Calculated properties

formula; system; theory; remark; activation barrier with respect to the separately adsorbed reactants [eV]
elementary step CH2C(O)CCHC* + O* → CHC(O)CCHC* + OH* on Ir(100); -; r²SCAN+rVV10//rev-vdW-DF2; "the same calculation in rev-vdW-DF2 missed its lab check; a lower path, on which other bonds change too, may exist"; 1.25
the reaction Ru(acac)2(CO)2* + O* → Ru(acac)2(CO)* + CO2* on Ru(10-11); acac: acetylacetonate; rev-vdW-DF2; "this method missed its lab check; the barrier may be far too high, as the path may not begin at the reactant's lowest pose; only an estimate, as no saddle converged"; 1.82